Q: What does ωB97X-D3(BJ) give for gaseous TaF3(NH2)⁻ (singlet, anion of: amidotrifluorotantalum)?
A: The maximum F–Ta–N valence angle is 180 deg.

Task: estimate the ωB97X-D3(BJ) result for gaseous TaF4(NHtBu)⁻ (doublet, anion of: (tert-butylamido)tetrafluorotantalum).
Answer: maximum F–Ta–N valence angle 111 deg